Calculated properties

Crystal; Symmetry; Case; Theory; Remark; Result; experiment
monoclinic Ag2AuSn4; C2/m, #12; -; PET-OMAD-S (machine-learned potential); -; "Hill shear modulus 19.64 GPa; isotropic Young's modulus in the Voigt–Reuss–Hill (VRH) scheme 53.90 GPa; Poisson's ratio (Hill) 0.373; longitudinal sound velocity vl (polycrystalline) 3.220 km s⁻¹; isotropic aggregate VS 1.451 km s⁻¹; θD^el 172.4 K"; -
tetragonal BiPdRh; P4/nmm, #129; -; SevenNet-l3i5 (machine-learned potential); doubtful: the cell is unstable against strain in DFT; "Hill shear modulus 22.04 GPa; isotropic Young's modulus in the Voigt–Reuss–Hill (VRH) scheme 62.33 GPa; second-order elastic constant C11 146.2 GPa; second-order elastic constant C12 99.11 GPa; second-order elastic constant C13 105.7 GPa; second-order elastic constant C33 184.2 GPa"; -
tetragonal BGa2Hf6; P4/mmm, #123; -; MACE-MPA-0 (machine-learned potential); -; "Hill shear modulus 62.63 GPa; isotropic Young's modulus in the Voigt–Reuss–Hill (VRH) scheme 160.8 GPa; second-order elastic constant C11 201.5 GPa; second-order elastic constant C12 85.09 GPa; second-order elastic constant C13 89.73 GPa; second-order elastic constant C33 181.7 GPa"; -
trigonal Cd2Se3TeZn2; P3m1, #156; -; r²SCAN; -; "Hill shear modulus 19.04 GPa; isotropic Young's modulus in the Voigt–Reuss–Hill (VRH) scheme 50.94 GPa; second-order elastic constant C11 75.40 GPa; second-order elastic constant C12 39.23 GPa; second-order elastic constant C13 35.10 GPa"; -
monoclinic CaRb2S4Zn2; C2/m, #12; -; PBEsol; -; "Hill shear modulus 19.94 GPa; isotropic Young's modulus in the Voigt–Reuss–Hill (VRH) scheme 49.72 GPa; Poisson's ratio (Hill) 0.247; longitudinal sound velocity vl (polycrystalline) 4.076 km s⁻¹; isotropic aggregate VS 2.363 km s⁻¹"; -
monoclinic CHP5O3; Cc, #9; -; SevenNet-0+D3(BJ) (machine-learned potential); doubtful: it relaxed to a cell whose proportions differ from the given one's by over 8%; "Hill shear modulus 16.86 GPa; isotropic Young's modulus in the Voigt–Reuss–Hill (VRH) scheme 43.25 GPa; Poisson's ratio (Hill) 0.283"; -
tetragonal Al2Ga3P2Sb3; I-4m2, #119; same cell size and shape as Ga3Al2As2Sb3; MACE-MPA-0 (machine-learned potential); -; "Hill shear modulus 29.53 GPa; isotropic Young's modulus in the Voigt–Reuss–Hill (VRH) scheme 73.19 GPa; second-order elastic constant C11 87.94 GPa; second-order elastic constant C12 15.55 GPa; second-order elastic constant C13 35.01 GPa; second-order elastic constant C33 74.76 GPa"; -
orthorhombic Al2Te3; Imm2, #44; -; r²SCAN; -; "Hill shear modulus 16.78 GPa; isotropic Young's modulus in the Voigt–Reuss–Hill (VRH) scheme 41.33 GPa; Poisson's ratio (Hill) 0.232; longitudinal sound velocity vl (polycrystalline) 3.293 km s⁻¹; isotropic aggregate VS 1.945 km s⁻¹"; -
monoclinic AlAs2Ga; C2/m, #12; -; SG4; -; "Hill shear modulus 36.76 GPa; isotropic Young's modulus in the Voigt–Reuss–Hill (VRH) scheme 93.12 GPa; Poisson's ratio (Hill) 0.267; calculated Vickers hardness (empirical relation) 5.551 GPa; longitudinal sound velocity vl (polycrystalline) 5.112 km s⁻¹; isotropic aggregate VS 2.884 km s⁻¹"; -
HfV2N; P4/nmm; -; PET-OMat-S (machine-learned potential); doubtful: the cell is unstable against strain in DFT; "Hill shear modulus 81.47 GPa; isotropic Young's modulus in the Voigt–Reuss–Hill (VRH) scheme 215.3 GPa; second-order elastic constant C11 332.6 GPa; second-order elastic constant C12 157.0 GPa; second-order elastic constant C13 128.1 GPa; second-order elastic constant C33 319.4 GPa"; -
Ag2InAlS2TeSe; P1; -; PET-MAD-S 1.6 (machine-learned potential); -; "Hill shear modulus 15.21 GPa; isotropic Young's modulus in the Voigt–Reuss–Hill (VRH) scheme 41.47 GPa; Poisson's ratio (Hill) 0.363; longitudinal sound velocity vl (polycrystalline) 3.745 km s⁻¹; isotropic aggregate VS 1.735 km s⁻¹; θD^el 196.9 K"; -
tetragonal Co9Ga2Zn; P4/mmm, #123; -; PET-OMat-S (machine-learned potential); -; "Hill shear modulus 50.79 GPa; isotropic Young's modulus in the Voigt–Reuss–Hill (VRH) scheme 138.8 GPa; second-order elastic constant C11 206.2 GPa; second-order elastic constant C12 157.1 GPa; second-order elastic constant C13 156.5 GPa; second-order elastic constant C33 206.9 GPa"; -
monoclinic Nb3Ru2Si4Ta; Cm, #8; -; PET-OMat-S (machine-learned potential); -; "Hill shear modulus 101.6 GPa; isotropic Young's modulus in the Voigt–Reuss–Hill (VRH) scheme 261.2 GPa; Poisson's ratio (Hill) 0.285; longitudinal sound velocity vl (polycrystalline) 6.347 km s⁻¹; isotropic aggregate VS 3.478 km s⁻¹; θD^el 465.0 K"; -
rock-salt PSc; -; -; r²SCAN; -; "Hill shear modulus 69.33 GPa; isotropic Young's modulus in the Voigt–Reuss–Hill (VRH) scheme 169.6 GPa; second-order elastic constant C11 226.4 GPa; second-order elastic constant C12 39.75 GPa; second-order elastic constant C44 56.74 GPa; Poisson's ratio (Hill) 0.223"; -
orthorhombic BrIN2Ti2; Pmm2, #25; same cell size and shape as Hf2N2BrI; PET-OMAD-S+D3(BJ) (machine-learned potential); -; "Hill shear modulus 23.64 GPa; isotropic Young's modulus in the Voigt–Reuss–Hill (VRH) scheme 53.68 GPa; Poisson's ratio (Hill) 0.136"; -
orthorhombic CoGdGe3; Cmmm, #65; -; PET-OMat-S (machine-learned potential); -; "Hill shear modulus 51.25 GPa; isotropic Young's modulus in the Voigt–Reuss–Hill (VRH) scheme 128.8 GPa; total-energy difference E − E_I4mm 21.80 meV atom⁻¹; Poisson's ratio (Hill) 0.257; longitudinal sound velocity vl (polycrystalline) 4.494 km s⁻¹; isotropic aggregate VS 2.570 km s⁻¹"; -
Mg4ZnSeTe4; I-4m2; on the lattice of Cd4ZnSeTe4; PBEsol; -; "Hill shear modulus 14.33 GPa; isotropic Young's modulus in the Voigt–Reuss–Hill (VRH) scheme 37.96 GPa; second-order elastic constant C11 59.66 GPa; second-order elastic constant C12 18.46 GPa; second-order elastic constant C13 29.86 GPa"; -
trigonal Cd2Mg2SeTe3; P3m1, #156; -; MACE-MPA-0 (machine-learned potential); -; "Hill shear modulus 12.19 GPa; isotropic Young's modulus in the Voigt–Reuss–Hill (VRH) scheme 32.78 GPa; second-order elastic constant C11 53.37 GPa; second-order elastic constant C12 29.13 GPa; second-order elastic constant C13 23.31 GPa; second-order elastic constant C33 58.71 GPa"; -
CoNiSn2; P21/m; -; PET-OMat-S (machine-learned potential); -; "Hill shear modulus 23.40 GPa; isotropic Young's modulus in the Voigt–Reuss–Hill (VRH) scheme 65.54 GPa; Poisson's ratio (Hill) 0.400; longitudinal sound velocity vl (polycrystalline) 3.997 km s⁻¹; isotropic aggregate VS 1.629 km s⁻¹; θD^el 214.8 K"; -
cubic GaSb; Pa-3, #205; -; PET-OMAD-S (machine-learned potential); -; "Hill shear modulus 25.05 GPa; isotropic Young's modulus in the Voigt–Reuss–Hill (VRH) scheme 63.79 GPa; second-order elastic constant C11 80.10 GPa; second-order elastic constant C12 30.32 GPa; second-order elastic constant C44 25.16 GPa; Poisson's ratio (Hill) 0.273"; "GaSb (cubic, F-43m): Young's modulus 76 GPa (298 K); GaSb (phase not stated): shear modulus 34.2 GPa (isotropic average); GaSb (sphalerite, F-43m): Poisson's ratio 0.3"
Hf2FeCo; P4/mmm; -; MACE-MPA-0 (machine-learned potential); -; "Hill shear modulus 69.78 GPa; isotropic Young's modulus in the Voigt–Reuss–Hill (VRH) scheme 179.9 GPa; second-order elastic constant C11 247.0 GPa; second-order elastic constant C12 96.74 GPa; second-order elastic constant C13 90.02 GPa; second-order elastic constant C33 232.3 GPa"; -
hexagonal Co2Ga3Ta3; P-62m, #189; -; PET-OMat-S (machine-learned potential); -; "Hill shear modulus 64.56 GPa; isotropic Young's modulus in the Voigt–Reuss–Hill (VRH) scheme 171.8 GPa; second-order elastic constant C11 248.8 GPa; second-order elastic constant C12 103.2 GPa; second-order elastic constant C13 154.4 GPa; second-order elastic constant C33 203.2 GPa"; -
monoclinic Li3MgRu4Zn4; Cm, #8; -; PET-OMat-S (machine-learned potential); -; "Hill shear modulus 40.80 GPa; isotropic Young's modulus in the Voigt–Reuss–Hill (VRH) scheme 109.2 GPa; Poisson's ratio (Hill) 0.338; longitudinal sound velocity vl (polycrystalline) 4.844 km s⁻¹; isotropic aggregate VS 2.396 km s⁻¹; θD^el 333.5 K"; -
BaPd3Ni2; P6/mmm; -; PET-OMat-S (machine-learned potential); -; "Hill shear modulus 42.25 GPa; isotropic Young's modulus in the Voigt–Reuss–Hill (VRH) scheme 111.0 GPa; second-order elastic constant C11 139.3 GPa; second-order elastic constant C12 64.98 GPa; second-order elastic constant C13 80.91 GPa; second-order elastic constant C33 170.1 GPa"; -